Calculated properties

SnSSe (P63mc, no. 186) by PBEsol -> density of states within about 0.2 eV of the Fermi level 0.389 states/eV per atom
WSnSe2Te2 (P3m1, no. 156) by PBE -> density of states within about 0.2 eV of the Fermi level 0.359 states/eV per atom
Pt2GeSi (P21/m), on the lattice of Ni2GeSi by PBE -> density of states within about 0.2 eV of the Fermi level 0.214 states/eV per atom
WGe2 (I4/mmm, no. 139) by RPBE -> density of states within about 0.2 eV of the Fermi level 0.302 states/eV per atom, mean Fermi velocity 4.526 10⁵ m/s
SbTaSe4 (Cmmm) by PBE -> density of states within about 0.2 eV of the Fermi level 0.284 states/eV per atom
Pt4GeSi3 (R3m) by vdW-DF-cx -> density of states within about 0.2 eV of the Fermi level 0.220 states/eV per atom
PbVS3 (Pm-3m, no. 221) by r²SCAN+rVV10 -> density of states within about 0.2 eV of the Fermi level 0.569 states/eV per atom
TlIn2 (P6/mmm, no. 191), at the lattice parameters of TlBi2 by revPBE -> density of states within about 0.2 eV of the Fermi level 0.567 states/eV per atom, mean Fermi velocity 8.596 10⁵ m/s
NbSSe (P-6m2, no. 187) by PBE+D3(BJ) -> density of states within about 0.2 eV of the Fermi level 0.899 states/eV per atom
L1₁-ordered PtCu, +2% strain applied along the [0001] axis by PBE -> density of states within about 0.2 eV of the Fermi level 0.427 states/eV per atom, mean Fermi velocity 7.528 10⁵ m/s, energy relative to the unstrained cell 3.761 meV/atom, uniaxial stress, positive in tension 4.651 GPa
BaSrNb2O6 (P4/mmm) by LAK (remark: doubtful) -> density of states within about 0.2 eV of the Fermi level 0.261 states/eV per atom
TiCo2Hg (Fm-3m) by PBEsol (remark: doubtful) -> density of states within about 0.2 eV of the Fermi level 0.379 states/eV per atom
LuAuSn (F-43m), +0.8% uniaxial strain along [001] by PBE+D3(BJ) -> density of states within about 0.2 eV of the Fermi level 0.078 states/eV per atom
NiIn3 (Immm, no. 71) by r2SCAN -> density of states within about 0.2 eV of the Fermi level 0.409 states/eV per atom, mean Fermi velocity 9.046 10⁵ m/s
Ti3Nb3C4 (P-3m1, no. 164), external pressure of 10 GPa by PBE -> density of states within about 0.2 eV of the Fermi level 0.427 states/eV per atom
SnMoS4 (P2/m, no. 10) by rev-vdW-DF2 -> density of states within about 0.2 eV of the Fermi level 0.392 states/eV per atom
Pt2VPdGe2Si2 (Pm, no. 6) by PBEsol -> density of states within about 0.2 eV of the Fermi level 0.562 states/eV per atom, spin polarisation near the Fermi level -4.48 %, largest spin moment on one atom 0.787 μB
ZrWAlC (P-6m2, no. 187), external pressure of 8 GPa by PBEsol -> density of states within about 0.2 eV of the Fermi level 0.557 states/eV per atom
ordered Sn0.5Ge0.25Si0.25 (Pmm2, no. 25), ε_biax = +1.5% in the (100) plane, all other strains zero by rSCAN -> density of states within about 0.2 eV of the Fermi level 0.045 states/eV per atom
LiPbAlBi2 (Pmmm, no. 47) by r2SCAN -> density of states within about 0.2 eV of the Fermi level 0.503 states/eV per atom
rock-salt LaAs (Fm-3m, no. 225), ε_biax = -1% in the (110) plane by PBE+D4 (remark: doubtful) -> density of states within about 0.2 eV of the Fermi level 0.118 states/eV per atom
Cu2CdSnO4 (P-3m1, no. 164) by PBE+U+D3(BJ) -> density of states within about 0.2 eV of the Fermi level 0.556 states/eV per atom, largest spin moment on one atom 0.002 μB
NbMoGe2Si2 (F222, no. 22), -2.25% strain applied along the [100] axis by PBEsol -> density of states within about 0.2 eV of the Fermi level 0.438 states/eV per atom
ordered AcZn0.5Hg0.5 (Fm-3m, no. 225) by PBEsol -> density of states within about 0.2 eV of the Fermi level 1.024 states/eV per atom, shear modulus (Hill average) 22.24 GPa, Young's modulus (Hill average) 58.05 GPa, elastic constant C11 70.54 GPa, elastic constant C12 39.12 GPa, elastic constant C44 28.08 GPa